Calculated properties

Within DFT (LDA), the O_i⁰ defect in Ti3HfN4 (Pm-3m) (32 atoms per supercell, pure elements as reference) (remark: doubtful: it includes the strain energy of another functional's geometry) is found to have an E_f of 0.18 eV.
Within PET-OMat-S (machine-learned potential), the Va_Rb⁰ defect in rock-salt rubidium bromide (supercell size: 32 atoms, chemical potential limit: Br-rich) is found to have an E_f of -0.81 eV.
The Va_Te⁰ defect in MgZnSeTe (P3m1) (36 atoms per supercell, pure elements as reference) was studied in DFT-PBE, where its E_f equals 2.48 eV.
Within MACE-MPA-0 (machine-learned potential), the Va_Al⁰ defect (next to 4 P) in Al2Ga6P7As (P3m1) (48 atoms per supercell, pure elements as reference) is found to have an E_f of 3.75 eV.
The Se_Pt⁰ defect in 1T-platinum diselenide (P-3m1) (supercell size: 27 atoms, chemical potential limit: Pt-rich) was studied in SevenNet-0 (machine-learned potential) (remark: doubtful: it includes the strain energy of another functional's geometry), where its E_f equals 2.48 eV.
The Se_W⁰ defect in WNbS3Se (P3m1) (24 atoms per supercell, pure elements as reference) was studied in PET-MAD-S 1.6 (machine-learned potential) (remark: doubtful: it includes the strain energy of another functional's geometry), where its E_f equals 5.47 eV.
The Va_Ba⁰ defect in Al4Ba (I4/mmm) (in-plane strain: +1.5% biaxial, plane: (001), cell size: 25 atoms, μ_Al at the Al-rich limit) was studied in DFT (LDA), where its E_f equals 2.08 eV.
The Va_Zn⁰ defect in ZnCd3S4 (P-43m) (32 atoms per supercell, pure elements as reference) was studied in DFT-PBE (remark: doubtful: it includes the strain energy of another functional's geometry), where its E_f equals 4.06 eV.
A neutral Mo vacancy (site 3 of 3) in TaMo7N8 (P3m1) (32-atom cell, from the pure elements) was studied in PET-MAD-S 1.6 (machine-learned potential), where its E_f equals 0.49 eV.
Within LAK, a neutral Sb vacancy in Al2SbAs (P-4m2) (32-atom cell, from the pure elements) (remark: doubtful: it includes the strain energy of another functional's geometry) is found to have an E_f of 3.60 eV.
Within PBE+D4, the Va_Ga⁰ defect (site 4 of 7) in Ga7InSe8 (P1) (32 atoms per supercell, pure elements as reference) (remark: doubtful: it includes the strain energy of another functional's geometry) is found to have an E_f of 2.33 eV.
Within PET-OMAD-S (machine-learned potential), the Al_Sb⁰ defect (site 1 of 2) in AlAuSb4O12 (P2/m) (36 atoms per supercell, pure elements as reference) is found to have an E_f of -3.98 eV.
Within DFT-PBEsol, the O_i⁰ defect in PtBaP (P2_13) (24 atoms per supercell, pure elements as reference) (remark: doubtful) is found to have an E_f of -2.84 eV.
Within DFT (r2SCAN), the Va_Si⁰ defect (site 9 of 10) in GeCSi10 (P1) (36 atoms per supercell, pure elements as reference) (remark: doubtful: it includes the strain energy of another functional's geometry) is found to have an E_f of 3.58 eV.
Within DFT-PBE, the Va_O⁰ defect (next to 1 Ge and 2 Mg) in Mg2SiGeO6 (Cm) (30 atoms per supercell, pure elements as reference) is found to have an E_f of 3.59 eV.
The Va_Ag⁰ defect (site 1 of 3) in Sn2CuAg5 (Pmm2) (32 atoms per supercell, pure elements as reference) was studied in DFT-PBEsol, where its E_f equals 0.42 eV.
The Va_Hf⁰ defect in a sheet of hafnium diselenide (supercell size: 36 atoms, chemical potential limit: Hf-rich) was studied in MACE-MPA-0 (machine-learned potential), where its E_f equals 6.02 eV.
Within PBE+D3(BJ), the Va_S⁰ defect (site 2 of 5) in Sn3S5Se (P3m1) (36 atoms per supercell, pure elements as reference) is found to have an E_f of 1.79 eV.
Within DFT-PBE, the Zn_Mg⁰ defect in ZnMgO2 (P-4m2) (32 atoms per supercell, pure elements as reference) (remark: doubtful: it includes the strain energy of another functional's geometry) is found to have an E_f of 2.19 eV.
Within PET-OMAD-S (machine-learned potential), the P_Au⁰ defect in Al2AuInP4 (Pmm2) (32 atoms per supercell, pure elements as reference) is found to have an E_f of -0.91 eV.
Within DFT-PBEsol, a neutral Ti vacancy (site 2 of 3) in Ti4Pt4Ge3Si (Amm2) (24-atom cell, from the pure elements) is found to have an E_f of 4.37 eV.
Within PBE+D3(BJ), the Va_Ga⁰ defect in β-gallium(II) sulfide (P6_3/mmc) (supercell size: 32 atoms, chemical potential limit: Ga-rich) is found to have an E_f of 3.57 eV.
Within DFT-PBE, the Co_Ta⁰ defect in CoFeTaSc (P4mm) (32 atoms per supercell, pure elements as reference) is found to have an E_f of 1.14 eV.
Within SevenNet-l3i5 (machine-learned potential), a neutral Cu interstitial in HfZrO4 (Pc) (24-atom cell, from the pure elements) is found to have an E_f of 3.61 eV.
Within DFT-PBE, the H_i⁰ defect in alpha2-trititanium aluminide (supercell size: 24 atoms, chemical potential limit: Al-rich) (remark: doubtful: it includes the strain energy of another functional's geometry) is found to have an E_f of -0.62 eV.
The Va_Te⁰ defect in trigonal tellurium (P3_121) (27 atoms per supercell, pure elements as reference) was studied in PBE+D3(BJ) (remark: doubtful), where its E_f equals 0.76 eV. Experiment gives Te (P3121) a vacancy formation energy of 0.8 eV (single crystal, approximate, from quenched-in acceptor concentration attributed to vacancies, quenching).
The Va_Nb⁰ defect in NbLa3O7 (Cmcm) (44 atoms per supercell, pure elements as reference) was studied in DFT-PBE, where its E_f equals 16.50 eV.
Within DFT-PBE, the Va_C⁰ defect in rock-salt vanadium carbide (Fm-3m) (supercell size: 32 atoms, chemical potential limit: C-rich) (remark: doubtful: it includes the strain energy of another functional's geometry) is found to have an E_f of -0.50 eV.
A neutral S vacancy (site 2 of 2) in Zn2Hg2S3Se (Pmm2) (32-atom cell, from the pure elements) was studied in DFT (r2SCAN) (remark: doubtful: it includes the strain energy of another functional's geometry), where its E_f equals 1.68 eV.
Within PET-OMAD-S (machine-learned potential), the Al_Ga⁰ defect in CuAu-I GaAlAs2 (64 atoms per supercell, pure elements as reference) is found to have an E_f of -0.25 eV.
The Va_P⁰ defect in manganese(II) metaphosphate (P-31m) (27 atoms per supercell, pure elements as reference) was studied in DFT-PBEsol, where its E_f equals 7.74 eV.
Within MACE-MPA-0 (machine-learned potential), the I_i⁰ defect in cesium iodate (R3m) (35 atoms per supercell, pure elements as reference) is found to have an E_f of 2.39 eV.